Calculated properties

DFT (PBEsol) predicts that nitrogen atoms randomly occupying silicon lattice sites in orthorhombic TiSi (Pnma, #62) (concentration 12% on the silicon sublattice, 6.2 per 100 sites overall) (remark: many defects may have changed form on relaxing) has a root-mean-square displacement of the atoms from their lattice sites of 0.28 Å and a largest principal strain against the perfect crystal at equal volume (in any cell, uncertain by up to 2 points) of 2.5 %.
r2SCAN meta-GGA gives a N–P defect pair (N_{P}–P_{In}) in InP (in the q = 0 charge state) (remark: such values missed their lab check, which had only other elements; one k-point can split like atoms by about 0.3 eV) an initial-state P 2p binding-energy shift from the perfect crystal (one atom 1.5 Å from the defect's centre) of 1.52 eV, an initial-state In 3d binding-energy shift from the perfect crystal (mean over 3 atoms 2.9 Å from the defect's centre) of -0.35 eV, an initial-state P 2p binding-energy shift from the perfect crystal (mean over 3 atoms 3.2 Å from the defect's centre) of 0.66 eV, an initial-state In 3d binding-energy shift from the perfect crystal (mean over 5 atoms 4.3 Å from the defect's centre) of 0.21 eV and an initial-state P 2p binding-energy shift from the perfect crystal (mean over 3 atoms 5.1 Å from the defect's centre) of -0.21 eV.
DD-PBE0 predicts that amorphous indium zinc oxide (1:5 In:Zn) with one O replaced by Cl (O site, d(O–Zn) = 1.96, 1.98, 2.00 Å and d(O–In) = 2.23 Å in the defect-free cell) (remark: a learned potential made the glass; not checked against measurements; one site in one model) has a Fermi level, counted upwards from the conduction band minimum, at which the ion takes two electrons and parts into a neutral O vacancy and a distant ion (charge +1) of 0.49 eV.
r2SCAN meta-GGA gives cubic BaF2 (Fm-3m, #225) (fluorite structure, (001)[100] shear, other stress components relaxed) a volume change (at 1.4% shear strain) of 0.0 %, a volume change (at 3.5% shear strain) of 0.0 %, a volume change (at 7% shear strain) of 0.1 %, a volume change (at 10.5% shear strain) of 0.1 %, a volume change (at 14% shear strain) of 0.1 % and a volume change (at 17.5% shear strain) of 0.2 %.
TASK gives O interstitial (O_i) near the interface, m-HfO2(001) on a-SiO2 (0.3 Å into the monoclinic HfO2 from interface 2, bonded to 2 O at charge +2, bonded to 2 Hf + 1 Si at charge -2) (remark: one site in one model; the defect moves or rebonds away from this site; its depth differs with its charge; the same calculation in HSE06 missed its lab check) a transition level above valence band of monoclinic HfO2 (+1/0) of 1.62 eV.
r2SCAN meta-GGA gives an O atom (bonded to 1 Ga and 3 Zn; 3.44 Å from the defect) at interstitial H (charge -1; as a hydroxyl; nearest metals Ga at 2.4 Å, Zn at 2.5 Å, Zn at 3.1 Å, Ga at 3.1 Å and Zn at 3.2 Å) in amorphous Ga-Zn-O with Ga:Zn = 2:1 (remark: not checked against measurements; a learned potential made the glass; it may ionize in a larger cell; metals trap two of the electrons; without the cell's charged background, about 0.2 eV higher per unit of positive charge; with the core hole its sign may differ) an initial-state O 1s binding-energy shift (relative to its element's mean in the defect-free film) of -0.05 eV and an initial-state O 1s binding-energy shift (relative to the same atom without the defect) of -0.24 eV.
RPBE//r2SCAN+rVV10 predicts that the ligand transfer F* + SiCl(CH3)3 → Cl* + SiF(CH3)3, which hands Cl to a top Zr atom (originally bonded to 5 F and 3 O) on surface-fluorinated monoclinic ZrO2(-111) (F coverage: 18.0 atoms/nm²) (surface unit cell of 1.33 nm²) (remark: r2SCAN+rVV10 missed its lab check on barriers; a lower path may exist; the starting site has a lower form; the surface is metastable, as it has a lower form) has an activation barrier (from the adsorbed state) of 1.27 eV, a transition-state energy (relative to the separated reactants) of 1.66 eV and a reverse barrier (from the adsorbed products) of 0.74 eV.
r2SCAN meta-GGA predicts that an In atom (with a share of the trapped electrons; neighbours O at 2.12, 2.17, 2.27 and 2.31 Å; nearest metal Zn at 2.85 Å; 1.68 Å from the defect) at an O vacancy (charge 0; the missing O was bonded to 1 In and 3 Zn; nearest metals In at 1.7 Å, Zn at 1.8 Å, Zn at 2.1 Å, Zn at 2.5 Å and In at 3.3 Å) in amorphous In-Zn oxide (In:Zn = 1:3) (remark: a learned potential made the glass; it may ionize in a larger cell) has a gain of s electrons in the atom's sphere (relative to the same atom without the defect) of 0.13.
ωB97M-V//ωB97X-D3(BJ) predicts that the gas-phase proton-transfer reaction HfFI3 + HF → HfF2I2 + HI (remark: this method missed its lab check on activation energies) has an activation enthalpy at 298 K (from separated reactants, singlet path) of -2.5 kJ/mol.
transition-state theory on r2SCAN+rVV10 gives the reaction N-Si(SiCl3)Cl2* + N2H4 → N-Si(SiCl3)Cl(NHNH2)* + HCl (co-reactant's ligand exchange; following N-H* + Si2Cl6 → N-Si(SiCl3)Cl2* + HCl; the grafted Si is bonded to one NH of the surface; SiCl3 = trichlorosilyl) on beta-Si3N4 (0001) surface, 6.0 NH2/nm² + 6.0 NH/nm² (surface cell area 1.50 nm²) (remark: this method missed its lab check on barriers; a higher saddle may lie on the way; the products lie above the transition state) a log10 of the rate of crossing the barrier in s⁻¹ (from the gas at 1 Torr, per free site, 100 °C) of -0.7, a log10 of the rate of crossing the barrier in s⁻¹ (from the gas at 1 Torr, per free site, 200 °C) of -0.2, a log10 of the rate of crossing the barrier in s⁻¹ (from the gas at 1 Torr, per free site, 300 °C) of 0.2, a log10 of the rate of crossing the barrier in s⁻¹ (from the gas at 1 Torr, per free site, 400 °C) of 0.5, a log10 of the rate constant of crossing the barrier in s⁻¹ (from the adsorbed state, 100 °C) of 2.0 and a log10 of the rate constant of crossing the barrier in s⁻¹ (from the adsorbed state, 200 °C) of 4.6.
r2SCAN+rVV10 predicts that single Zr atom on free-standing monolayer 1H-MoSe2 with a V_MoSe3 vacancy complex (one Mo and three neighbouring Se, cut from the upper face) (adsorption site on approach from below) has a Bader charge of Zr of 1.57 e, a Hirshfeld moment of Zr of 0.00 μB, a net spin moment of 0.0 μB, a shortest Zr-Se distance of 2.61 Å and a shortest Zr-Mo distance of 2.88 Å.
optB88-vdW//rev-vdW-DF2 gives the dissociation of adsorbed Hf(NH3)I3 into adsorbed Hf(NH2)I3 and H on the Hf/N-terminated HfN(100) surface (remark: this method puts whole depositions too far uphill) a reaction energy (each species adsorbed separately) of -1.84 eV.